Calculated properties

According to DFT (r2SCAN), F-doped amorphous In-Zn-O (one F_O, In:Zn = 1:2) (at an O site originally bonded to Zn at 1.92 Å, Zn at 1.99 Å, Zn at 2.08 Å, In at 2.10 Å, Fermi level at the conduction band minimum, against ½F2 and ½O2) (remark: a learned potential made the glass; not checked against measurements; one site in one model; in a larger cell the conduction band may take its electrons) has a formation energy of the defect in the -1 charge state of 1.05 eV.
At the DFT (r2SCAN) level, Cl on O's site in amorphous InGaZnO4 of low density (4.75 g/cm³) (at an O site originally bonded to Ga at 1.81 Å, In at 2.05 Å, In at 2.21 Å, Fermi level at the conduction band minimum, against ½Cl2 and ½O2) (remark: a learned potential made the glass; not checked against measurements; one site in one model; may include the glass's own relaxation; the ion has left its site, so it's more like an interstitial near a neutral vacancy) shows a formation energy of the defect in the -1 charge state of 1.33 eV.
According to RPBE//rev-vdW-DF2, Ir(cyclo[CH2CHCHCHCHCH])(EtCp) adsorbed on Ir(211) (remark: the same calculation in rev-vdW-DF2 missed its lab check) has a formation energy relative to Ir(s), CH4(g) and H2(g) of 13.37 eV.
According to RPBE//rev-vdW-DF2, SiH2CH3 adsorbed on Mo/Si-terminated tetragonal MoSi2(110) (remark: the same calculation in rev-vdW-DF2 missed its lab check) has a formation energy relative to CH4(g), SiH4(g) and H2(g) of -0.13 eV.
At the RPBE//rev-vdW-DF2 level, CH3CHCH on the Al-terminated (100) surface of RuAl (remark: the same calculation in rev-vdW-DF2 missed its lab check) shows a formation energy ΔEf with respect to gaseous CH4 and H2 of 3.20 eV.
At the DD-PBE0 level, one added water molecule (whole or as two hydroxyls) in amorphous In-Zn oxide (In:Zn = 5:1) (at a site beside a void where it rests at charge 0 as two hydroxyls, with O bonded to In at 2.17 Å, In at 2.30 Å, In at 2.34 Å, and O bonded to In at 2.17 Å, In at 2.32 Å, In at 2.58 Å, Fermi level at the conduction band minimum, against water vapour) (remark: a learned potential made the glass; not checked against measurements, and a related check on crystals missed; without dispersion; one site in one model) shows a formation energy of the defect in the 0 charge state of -0.95 eV.
According to r2SCAN+rVV10//rev-vdW-DF2, IrF2* on Si-terminated IrSi(011) (setting with b < a < c) (remark: the same calculation in rev-vdW-DF2 missed its lab check; some starts fell apart, so it may be short-lived) has a formation energy relative to Ir(s), HF(g) and H2(g) of 0.84 eV.
At the rev-vdW-DF2 level, SiFI2 adsorbed on Si/Ti-terminated C54-TiSi2(131) (axes a < b < c) (remark: this method missed its lab check) shows an E_form using HF, SiH4, HI and H2 gases as references of -5.14 eV.
At the r2SCAN+rVV10//rev-vdW-DF2 level, CH2CH2CHC adsorbed on Ru(0001) (remark: the same calculation in rev-vdW-DF2 missed its lab check) shows a formation energy ΔEf with respect to gaseous CH4 and H2 of 2.98 eV.
At the DFT (r2SCAN) level, interstitial H near the interface of SiO2 on Si(110) (0.1 Å into the Si from interface 2, bonded to 2 Si at charge +1, bonded to 1 Si at charge -1, Fermi level at the VBM of Si, against H2 molecules) (remark: one site in one model; not checked against measurements) shows a formation energy, charge state 0 of 1.36 eV and a formation energy, charge state -1 of 1.71 eV.
At the hybrid DFT (HSE06) level, a near-interface oxygen vacancy at SiO2/4H-SiC(11-20) (4.4 Å into the amorphous SiO2 from interface 1, at a site bonded to 2 Si, Fermi level at the VBM of 4H-SiC, against O2 molecules) (remark: one site in one model; not checked against measurements) shows a formation energy, charge state 0 of 4.58 eV.
According to hybrid DFT (HSE06), near-interface V_O, monoclinic HfO2(001) on amorphous SiO2 (3.4 Å into the amorphous SiO2 from interface 1, at a site bonded to 2 Si, Fermi level at the VBM of monoclinic HfO2, against O2 molecules) (remark: one site in one model; not checked against measurements) has a formation energy, charge state +2 of 1.55 eV, a formation energy, charge state +1 of 4.18 eV, a formation energy, charge state 0 of 6.14 eV, a formation energy, charge state -1 of 12.07 eV and a formation energy, charge state -2 of 17.82 eV.
According to RPBE//rev-vdW-DF2, SiH3SiH2 on the Co/Si-terminated (110) surface of CoSi2 (remark: the same calculation in rev-vdW-DF2 missed its lab check; a bond is so stretched that an adsorbate may be little more than its pieces) has a formation energy ΔEf with respect to gaseous SiH4 and H2 of -0.90 eV.
At the hybrid DFT (HSE06) level, interstitial O in amorphous In-Ga-Zn oxide (In:Ga:Zn = 4:1:1) (at a site where it rests at charge 0 as a peroxide ion, with O bonded to In at 2.21 Å, In at 2.24 Å, and O bonded to In at 2.16 Å, In at 2.19 Å, In at 2.36 Å, Fermi level at the conduction band minimum, against ½O2) (remark: a learned potential made the glass; not checked against measurements, and a related check on crystals missed; one site in one model) shows a formation energy of the defect in the 0 charge state of 0.81 eV and a formation energy of the defect in the -2 charge state of -0.47 eV.
At the optB88-vdW//rev-vdW-DF2 level, CHCHCCH adsorbed on Mo(110) (remark: the same calculation in rev-vdW-DF2 missed its lab check) shows a formation energy ΔEf with respect to gaseous CH4 and H2 of 2.51 eV.
At the optB88-vdW//rev-vdW-DF2 level, CH3C on CH3C-precovered Rh(111) (precoverage 6.0 nm⁻²) (1.01 nm² cell) (remark: the same calculation in rev-vdW-DF2 missed its lab check on clean surfaces) shows a formation energy ΔEf with respect to gaseous CH4 and H2 of 1.24 eV and a ΔE_ads relative to the clean surface (positive = weaker adsorption) of 0.35 eV.
According to RPBE//rev-vdW-DF2, Al(CH3CH(CH2)CH3)3Cl adsorbed on Al-terminated Al3Ta(110) (remark: the same calculation in rev-vdW-DF2 missed its lab check) has an E_form using solid Al and CH4, HCl and H2 gases as references of 8.47 eV.
At the DD-PBE0 level, N on O's site in amorphous Ga-Zn oxide (Ga:Zn = 1:1) (at an O site originally bonded to Ga at 1.89 Å, Zn at 1.94 Å, Zn at 1.97 Å, Zn at 2.05 Å, Fermi level at the conduction band minimum, against ½N2 and ½O2) (remark: a learned potential made the glass; not checked against measurements, and a related check on crystals missed; one site in one model) shows a formation energy of the defect in the +1 charge state of 6.80 eV and a formation energy of the defect in the -1 charge state of 2.65 eV.
At the rev-vdW-DF2 level, Ti(N(CH3)2)2(HCl)(NH2) adsorbed on N/Ti-terminated TiN(100) (remark: this method missed its lab check; some starts fell apart, so it may be short-lived) shows a formation energy E_f with respect to solid titanium and gaseous CH4, NH3, HCl and H2 of 0.07 eV.
At the r2SCAN+rVV10//rev-vdW-DF2 level, PF2 on the Al/Rh-terminated (110) surface of RhAl (remark: the same calculation in rev-vdW-DF2 missed its lab check) shows a formation energy relative to HF(g), PH3(g) and H2(g) of -2.78 eV.
At the r2SCAN+rVV10//rev-vdW-DF2 level, CH3C(CH2)(CH3)NH2(ads) on Ni(111) (remark: the same calculation in rev-vdW-DF2 missed its lab check) shows a formation energy relative to CH4(g), NH3(g) and H2(g) of 2.20 eV.
According to r2SCAN+rVV10//rev-vdW-DF2, Ni(CO)2 adsorbed on Si-terminated NiSi2(111) (remark: the same calculation in rev-vdW-DF2 missed its lab check) has an E_form using solid Ni and CH4, H2O and H2 gases as references of 3.52 eV.
According to DFT (r2SCAN), a-In-Zn-O (In:Zn = 1:3) containing an F_i defect (at a site where it rests at charge -1 as a fluoride ion, with F bonded to Zn at 1.96 Å, Zn at 2.31 Å, Fermi level at the conduction band minimum, against ½F2) (remark: a learned potential made the glass; not checked against measurements; one site in one model) has a formation energy of the defect in the -1 charge state of -2.45 eV.
At the DD-PBE0 level, N-doped amorphous In-Zn-O (one N_O, In:Zn = 1:1) (at an O site originally bonded to In at 2.08 Å, In at 2.12 Å, In at 2.15 Å, Fermi level at the conduction band minimum, against ½N2 and ½O2) (remark: a learned potential made the glass; not checked against measurements, and a related check on crystals missed; one site in one model; may include the glass's own relaxation) shows a formation energy of the defect in the -1 charge state of 3.84 eV.
According to r2SCAN+rVV10//rev-vdW-DF2, CHCHCHCHC adsorbed on Ru/Si-terminated CsCl-type RuSi(110) (remark: the same calculation in rev-vdW-DF2 missed its lab check; the surface itself rearranges) has a formation energy ΔEf with respect to gaseous CH4 and H2 of 6.59 eV.
At the HSE06 (relaxed in HSE06) level, oxygen interstitial in a-Ga2O3 (at a site where it rests at charge 0 as a peroxide ion, with O bonded to Ga at 1.89 Å, Ga at 2.02 Å, and O bonded to Ga at 1.88 Å, Ga at 2.05 Å, Fermi level at the conduction band minimum, against ½O2) (remark: a learned potential made the glass; not checked against measurements, and a related check on crystals missed; one site in one model) shows a formation energy of the defect in the 0 charge state of 1.52 eV, a formation energy of the defect in the -1 charge state of 0.36 eV and a formation energy of the defect in the -2 charge state of -1.93 eV.
At the RPBE//rev-vdW-DF2 level, CH3NCH2CHN(CH2)CH3 on the Co/Si-terminated (100) surface of CoSi (remark: the same calculation in rev-vdW-DF2 missed its lab check) shows a formation energy relative to CH4(g), NH3(g) and H2(g) of 6.97 eV.
At the DD-PBE0 level, N_O in amorphous In-Ga-Zn-O (In:Ga:Zn = 3:1:1) (at an O site originally bonded to Ga at 2.00 Å, In at 2.19 Å, In at 2.32 Å, In at 2.34 Å, Fermi level at the conduction band minimum, against ½N2 and ½O2) (remark: a learned potential made the glass; not checked against measurements, and a related check on crystals missed; a single hole may be bound too weakly; one site in one model) shows a formation energy of the defect in the 0 charge state of 5.04 eV.
At the HISS level, N_O in amorphous In-Ga-Zn-O (In:Ga:Zn = 1:2:1) (mean over sites, Fermi level at the conduction band minimum, against ½N2 and ½O2) (remark: a learned potential made the glass; not checked against measurements, and a related check on crystals missed) shows a formation energy of the defect in the +1 charge state of 6.29 eV and a formation energy of the defect in the -1 charge state of 3.45 eV.
At the DFT (r2SCAN) level, a self-trapped hole center in the peroxide configuration (q = +2) in amorphous In-Ga-Zn oxide (5:1:6 cation ratio) (on atoms within a few Å of an O site at the top of the valence band, originally bonded to Zn at 1.96 Å, Zn at 1.98 Å, Zn at 2.00 Å, In at 2.15 Å, Fermi level at the conduction band minimum, against the perfect film) (remark: a learned potential made the glass; not checked against measurements, and a related check on crystals missed; one site in one model; the holes would rather be in the valence band) shows a formation energy of the defect in the +2 charge state of 2.51 eV.
At the optB88-vdW//rev-vdW-DF2 level, Mo((CH3)3CN)2(HN(CH3)2)(NH2) adsorbed on Mo/N-terminated β-Mo2N(001) (remark: the same calculation in rev-vdW-DF2 missed its lab check; the program warned about an electronic state) shows an E_form using solid Mo and CH4, NH3 and H2 gases as references of 2.91 eV.
At the DD-PBE0 level, N-doped amorphous Ga-Zn-O (one N_O, Ga:Zn = 2:1) (at an O site originally bonded to Ga at 1.86 Å, Ga at 1.92 Å, Ga at 2.02 Å, Fermi level at the conduction band minimum, against ½N2 and ½O2) (remark: a learned potential made the glass; not checked against measurements, and a related check on crystals missed; one site in one model) shows a formation energy of the defect in the -1 charge state of 2.67 eV.